Sr2MgPd3Sb4 (P-4m2) | r2SCAN | interband ε2 (3 eV): 9.7 | interband ε2 (5 eV): 7.7
RbCoMnSe3 (P21/m) | r2SCAN | mean Bader basin volume (Rb): 28.0 Å³ | mean Bader basin volume (Co): 13.2 Å³ | mean Bader basin volume (Mn): 12.2 Å³ | mean Bader basin volume (Se): 33.8 Å³